chalcopyrite ZnGeAs2, under an applied pressure of 2 GPa by PET-MAD-S 1.6+D3(BJ) (machine-learned potential) → lowest optical phonon at the zone centre (negative if imaginary) 74.12 cm⁻¹
tetragonal As4 Be1 Ge2 Mg1 (I-4) by SevenNet-l3i5 (machine-learned potential) → shear modulus (Hill average) 19.69 GPa, Young's modulus (Hill average) 52.98 GPa, elastic constant C11 72.18 GPa, elastic constant C12 48.96 GPa, elastic constant C13 47.64 GPa, elastic constant C33 82.56 GPa